Simulation summary

According to r2SCAN meta-GGA, thin melt-quenched Cu₂O film on fcc Cu(110) (39 atoms/nm² layer, averaged over 2 samples, 108 Å² surface cell) (remark: a learned potential made the layer) has an average Cu-Cu bond length between deposited atoms and substrate atoms of 2.64 Å and an average Cu-O bonding distance, added atoms to substrate atoms of 2.00 Å.